Simulation summary

With PBEsol, we obtain for W self-diffusion along the Σ3 (111)[1-10] symmetric tilt grain boundary in bcc W (remark: the same calculation in r2SCAN missed its lab check) a migration barrier of the W vacancy (along [1-10]) of 0.51 eV, a migration barrier of the W vacancy (along [11-2]) of 0.51 eV, a migration barrier of the W self-interstitial (along [1-10]) of 1.67 eV and a migration barrier of the W self-interstitial (along [11-2]) of 1.67 eV.